Computed values

compound & space group & system & theory & remark & result & experiment \\
\hline
K$_{2}$CdF$_{2}$Cl$_{2}$ & P4/mmm & - & r2SCAN+D3(BJ) & - & hole mass (harmonic mean over directions) 1.158 m_e & - \\
ordered Ge$_{0.5}$Si$_{0.5}$O$_{2}$ & I$\bar{4}$ & (110)-plane biaxial strain: -2.4% & DFT-PBE & doubtful & hole mass (harmonic mean over directions) 4.000 m_e & - \\
hexagonal germanium oxide & - & - & DFT-PBE & doubtful & hole mass (harmonic mean over directions) 5.120 m_e & - \\
MgLaAlO$_{4}$ & I4mm & - & mBJ & - & hole mass (harmonic mean over directions) 2.323 m_e & - \\
ordered Ge$_{1.5}$Si$_{1.5}$N$_{4}$ & Cc & (001)-plane biaxial strain: +2.4% & DFT (LDA) & doubtful & hole mass (harmonic mean over directions) 1.286 m_e & - \\
BP & P-6m2 & - & LDA (VWN) & doubtful: the k-points may have missed a band edge, or a crossing of bands & hole mass (harmonic mean over directions) 0.207 m_e & - \\
Si (silicon) & C2/m & uniaxially strained by +1.2% along [100] & DFT-PBE & - & hole mass (harmonic mean over directions) 0.244 m_e; energy relative to the unstrained cell 1.117 meV/atom; uniaxial stress, positive in tension 1.415 GPa & unstrained Si (Fd-3m): hole mass 0.49 m_e (300 K) \\
Sc2YN3 & P-3m1 & - & mBJ & - & hole mass (harmonic mean over directions) 0.400 m_e & - \\
TiZrO4 & R-3m & at 10 GPa & DFT (LDA) & - & hole mass (harmonic mean over directions) 0.734 m_e & - \\
ScInAl$_{4}$N$_{6}$ & Cm & (001)-plane biaxial strain: -1.5% & DFT-PBE & doubtful & hole mass (harmonic mean over directions) 1.711 m_e & - \\
ordered In$_{0.75}$Al$_{0.25}$N & Cmmm & - & DFT (LDA) & doubtful & hole mass (harmonic mean over directions) 0.396 m_e & - \\
CaYGaO$_{4}$ & I4mm & - & mBJ & - & hole mass (harmonic mean over directions) 1.711 m_e & - \\